O [P4_2/mnm], P = 4 GPa / HSE06+D3 / net magnetic moment μ: 1.00 μB per atom
Fe3Ta4 [P6/mmm] / HSE06 / net magnetic moment μ: 0.99 μB per atom
Rh2Si2U [I4/mmm] / HSE06 / net magnetic moment μ: 0.00 μB per atom
HfO4V [I4_1md], uniaxially strained by +1.5% along [100] / PBEsol / net magnetic moment μ: 0.17 μB per atom
Ag2MnWO6 [R3] / mBEEF / net magnetic moment μ: 0.30 μB per atom
HfFe2Pd9 [P4/mmm] / PBEsol / net magnetic moment μ: 0.72 μB per atom
MgLi5Mn3Ni3 [Imm2] / HISS / net magnetic moment μ: 1.16 μB per atom
Na2VS2F [C2/m], at 4 GPa / PBEsol / net magnetic moment μ: 0.00 μB per atom